Calculated properties

Formula & Symmetry & System & Theory & Remark & Maximum binding energy among the configurations examined (attraction positive) [eV] \\
\hline
cubic Cu (copper) & #225 & pair of substitutional zinc (replacing copper) and interstitial carbon atoms, supercell size: 108 sites & PBEsol on rescaled r2SCAN geometries & not checked against measurements & 0.009 \\